First-principles data

Task: estimate the a mean-field microkinetic model on rev-vdW-DF2 (worse than guessing on published processes) result for Ru growth on Ru(0001) by thermal ALD with alternating pulses of Ru(acac)3 and H$_2$O (doses: 10 Pa for 2 s then 100 Pa for 10 s, with 5 s purges, acac: acetylacetonate) (remark: this model missed its lab check; the model has no sink for the precursor's carbon, so any that stays limits growth; self-limited growth).
Answer: net Ru deposition per ALD cycle at 300 °C 1.3 atoms/nm² and net Ru deposition per ALD cycle at 400 °C 1.4 atoms/nm²